Computed values

## SiO₂ on Si₀.₇₅Ge₀.₂₅(001) biaxially strained to the Si lattice constant, O atom (bonded to 2 Si at 1.62 to 1.68 Å with an angle of 124°; 2.6 Å from the defect's centre; 1.5 Å into the amorphous SiO2 from the interface) at an O vacancy (charge 0; 1.8 Å into the amorphous SiO2 from the interface) in a stack
r2SCAN ΔSCF on HSE06 geometries results
remark: atoms' shifts narrowly missed their lab check; one small model of the interface; the alloy is an ordered stand-in
O 1s BE shift vs. the same atom without the defect: -0.34 eV

## amorphous Al2O3 between TiN(001) electrodes, O atom (bonded to 3 Al at 1.73 to 1.82 Å; 2.6 Å from the defect's centre; 3.7 Å into the amorphous Al2O3 from the electrode's outer plane) at N on O's site (2.1 Å into the amorphous Al2O3 from the electrode's outer plane) in a stack
LAK ΔSCF on r2SCAN geometries results
remark: atoms' shifts narrowly missed their lab check; one small model of the interface; the stack has a lower, rebuilt form
O 1s BE shift vs. the same atom without the defect: -0.45 eV

## Ga-Zn-O in the amorphous phase (Ga:Zn at. ratio 1:1), O atom (neighbours Ga at 1.84 Å (which has 4 O), Ga at 1.92 Å (4 O), Zn at 1.98 Å (3 O); 2.45 Å from the defect) at an O vacancy holding one H (charge +1; as H on metal; the missing O was bonded to 1 Ga and 3 Zn; nearest metals Zn at 1.9 Å, Zn at 1.9 Å, Ga at 2.0 Å, Zn at 2.4 Å and Zn at 3.7 Å)
LAK ΔSCF on r2SCAN geometries results
remark: not checked against measurements; a learned potential made the glass; without the cell's charged background, about 0.2 eV higher per unit of positive charge
O 1s BE shift vs. mean O BE of the defect-free film: 0.05 eV

## α-Al₂O₃ (0001) (hydroxylated, bridging OH: 15.3 nm⁻²), surface O atom (bonded to 2 Al, and to Hf of the adsorbate; level with the adsorbate-free surface's top heavy atom; one of 3 alike) beside the adsorbed product of the step O-H* + (O)2HfCl2* → (O)3HfCl* + HCl (earlier: HfCl4 binds at O-H and loses Cl as HCl, then the grafted group loses Cl as HCl to another O-H), areal coverage of 0.73 per square nanometer
HSE06 ΔSCF on r2SCAN+rVV10 geometries results
remark: its lab check passed, but had no case like this; the product may have lower forms
ΔBE(O 1s) vs. the substrate peak: 0.18 eV

## In-Ga-O in the amorphous phase (In:Ga at. ratio 1:2), O atom (of a hydroxyl; neighbours Ga at 2.06 Å (which has 6 O), Ga at 2.08 Å (4 O), In at 2.23 Å (6 O); H at 1.034 Å; 1.03 Å from the defect) at interstitial H (charge -1; as a hydroxyl; nearest metals In at 2.5 Å, In at 2.5 Å, Ga at 2.5 Å, Ga at 2.6 Å and In at 2.6 Å)
r2SCAN ΔSCF results
remark: a learned potential made the glass; metals trap two of the electrons, and in HSE06 such forms are almost never as stable as charge +1; without the cell's charged background, about 0.2 eV higher per unit of positive charge
O 1s BE shift vs. mean O BE of the defect-free film: 0.30 eV

## In-Ga-O in the amorphous phase (In:Ga at. ratio 2:1), O atom (neighbours In at 2.05 Å (which has 4 O), Ga at 2.16 Å (5 O), In at 2.19 Å (5 O), In at 2.53 Å (6 O)), no defects, quench #6
r2SCAN ΔSCF results
remark: not checked against measurements; a learned potential made the glass
O 1s BE shift vs. mean O BE of the defect-free film: 0.09 eV

## monoclinic HfO₂(1̄11) hydroxylated to 2.3 bridged and 2.3 terminal OH groups/nm², O atom (bonded to H and Si, and to Hf of the surface; donating an H bond to O) of intact adsorbed SiMe3(OH), areal coverage of 0.76 per square nanometer
r2SCAN ΔSCF on r2SCAN+rVV10 geometries results
remark: not checked against measurements
core-level O 1s binding-energy shift (relative to O bonded to H and Si in gaseous SiMe3(OH)): -0.99 eV
initial-state part of the O 1s shift (relative to O bonded to H and Si in gaseous SiMe3(OH)): 0.84 eV
final-state (screening) part of the O 1s shift (relative to O bonded to H and Si in gaseous SiMe3(OH)): -1.83 eV

## bare Pd(111) surface, O atom (bonded to H and C; donating an H bond to O) of intact adsorbed hexafluoroacetylacetone (enol), areal coverage of 0.95 per square nanometer
r2SCAN ΔSCF on r2SCAN+rVV10 geometries results
remark: not checked against measurements
core-level O 1s binding-energy shift (relative to O bonded to H and C in gaseous Hhfac, after adding the adsorbate-free surface's work function): -2.97 eV
initial-state part of the O 1s shift (relative to O bonded to H and C in gaseous Hhfac, after adding the adsorbate-free surface's work function): -0.26 eV
final-state (screening) part of the O 1s shift (relative to O bonded to H and C in gaseous Hhfac, after adding the adsorbate-free surface's work function): -2.71 eV

## tetragonal GeO₂, Si_Ge-As_Ge, charge +1, atom: O with 1 As at 1.84 Å, 1 Ge at 1.92 Å and 1 Si at 1.93 Å, 1.8 Å from the defect
PBEsol ΔSCF on r2SCAN geometries results
remark: such values missed their lab check
O 1s core-level shift relative to the perfect crystal: 0.63 eV

## fluorinated anatase TiO2(101), with 5.2 terminal F and 5.2 bridging F per nm², O atom (bonded to C, and to Ti of the surface) of intact adsorbed acetic acid, coverage 0.86 per nm²
HSE06 ΔSCF on r2SCAN+rVV10 geometries results
remark: not checked against measurements
O 1s binding energy shift relative to O bonded to C in gas-phase AcOH: 0.98 eV

## Ge(001) with an overlayer of GeO₂, O atom (bonded to 2 Ge at 1.72 to 1.79 Å with an angle of 136°; 4.2 Å from the defect's centre; 1.5 Å into the amorphous GeO2 from the interface) at interstitial H (charge -1; 3.9 Å into the amorphous GeO2 from the interface) in a stack
HSE06 ΔSCF results
remark: atoms' shifts narrowly missed their lab check; one small model of the interface; a bond of the stack has broken
O 1s BE shift vs. the same atom without the defect: -0.37 eV

## monoclinic ZrO2 (P21/c), Mg on Zr's site next to N on O's site, charge +3, on the O site with 3 Zr at 2.05 to 2.16 Å, atom: O with 1 N at 1.28 Å, 1 Mg at 2.24 Å and 2 Zr at 2.44 to 2.59 Å, 1.3 Å from the defect
PBEsol ΔSCF on r2SCAN geometries results
remark: such values missed their lab check; less sure, as charge may have moved towards the hole
ΔEB(O 1s) relative to the same site in the perfect lattice: 4.17 eV
ΔEB(O 1s) relative to the perfect-crystal O site average: 3.95 eV